compound  symmetry  functional  remark  formation energy [eV per atom]
InAlAsSb  Pmm2  DFT-PBEsol  -  -0.17
Ge$_2$BiSb$_3$Te$_8$  Cm  DFT (LDA)  doubtful: it includes the strain energy of another functional's geometry  -0.09
CuSnO$_2$  P4mm  MACE-MPA-0 (machine-learned potential)  doubtful: it includes the strain energy of another functional's geometry  -0.94
CuCo$_2$Ni  R-3m  DFT-PBE  -  0.07